Computed values

formula, symmetry, case, method, remark, result, expt.
Li7Ga, P-1, -, PBEsol, -, elastic Debye temperature 358.8 K, -
CuNbSe3, R-3, -, PBEsol, -, formation energy -0.49 eV/atom, -
wurtzite MgSe, -, -2.25% [11-20] uniaxial strain, HSE06, -, volume 26.1 Å³/atom, -
Y2Mn3OsSi4, P-4m2, -, r2SCAN, -, net magnetic moment 0.70 μB/atom, -
AuPd2NiSn2, P3m1, -, HSE06, -, density of states within about 0.2 eV of the Fermi level 0.243 states/eV per atom; shear modulus (Hill average) 27.12 GPa; Young's modulus (Hill average) 76.60 GPa; elastic constant C11 204.8 GPa; elastic constant C12 144.3 GPa; elastic constant C13 99.26 GPa, -
SOCl2, P2_1/c, pressure: 1 GPa, r2SCAN+D3(BJ), -, volume 21.2 Å³/atom, -
Hg3SnSe3Te, Amm2, -, PBEsol, -, calculated band gap 0.00 eV, -
MgTe, P42/mnm, -1% uniaxial strain along [100], r2SCAN+SOC, -, "energy relative to the unstrained cell -0.106 meV/atom; uniaxial stress, positive in tension 0.051 GPa", -
Ge2TeS3, C2, -1% uniaxial strain along [010], r2SCAN, -, mean electron effective mass 0.69 m_e, -
SrLuFe2O5, P4/mmm, -, WC, -, net magnetic moment 0.79 μB/atom, -
TaNbReS6, Cm, -, rev-vdW-DF2, -, density of states within about 0.2 eV of the Fermi level 0.295 states/eV per atom, -
Sc3HfCo4, Pmmm, in the ferromagnetic phase, r2SCAN, -, density of states within about 0.4 eV of the Fermi level 0.361 states/eV per atom; spin polarisation near the Fermi level 37.13 %; largest spin moment on one atom 1.044 μB, -
CrWN2, Pmm2, "+1.6% equibiaxial strain in (001), other strain components zero", PBEsol, -, "density of states within about 0.2 eV of the Fermi level 0.647 states/eV per atom; mean Fermi velocity 3.315 10⁵ m/s; energy relative to the unstrained cell 13.20 meV/atom; mean in-plane stress, positive in tension 14.76 GPa", -
AgCd2AlSe4, Cm, +1.5% [100] uniaxial strain, HSE06, -, "calculated smallest direct gap 1.185 eV; energy relative to the unstrained cell 0.949 meV/atom; uniaxial stress, positive in tension 0.722 GPa", -
MnAl, P4/mmm, spin-parallel state, LDA, -, net magnetic moment 1.06 μB/atom, -
SbGaSe2Te, R3m, pressure: 4 GPa, LDA, -, volume 23.0 Å³/atom, -
MoRu, R-3m, -, WC, -, density of states within about 0.2 eV of the Fermi level 1.038 states/eV per atom; mean Fermi velocity 5.450 10⁵ m/s, -
HfTi2Cr2N5, R3m, "R3m chemical order, 10% hetero-pairs", PBEsol, not the ground state, volume 9.4 Å³/atom, -
Sr3Ga2As4, C2/c, biaxially strained by -1.6% in the (100) plane, HSE06, -, lattice constant a 13.70 Å; lattice constant b 10.36 Å; lattice constant c 6.719 Å; density 4.890 g/cm³; mean distance to the nearest neighbour 2.667 Å; shortest distance from Ga to its first shell of neighbours 2.458 Å, "unstrained Sr3Ga2As4 (C2/c): density 4.847 g/cm³ (single crystal, 200 K, calculated from X-ray cell)"
YGe2, P6/mmm, -, RPA@r2SCAN, -, formation energy -0.48 eV/atom, -
WZn7, I4/mmm, on the lattice of WNi7, PBEsol, -, calculated band gap 0.00 eV, -
C18H12P4, P-1, -, r2SCAN+D4+SOC, doubtful, hole mass (harmonic mean over directions) 2.716 m_e, -
Hg3Bi3Te5Se, Cm, -, HSE06, "doubtful: the cells may differ in a second way, such as a distortion that only some of them made, so their differences needn't come from the stated change", calculated band gap 0.00 eV, -
Fr2NiH4, I4/mmm, at 1.5 GPa, HSE06, -, calculated band gap 2.56 eV, -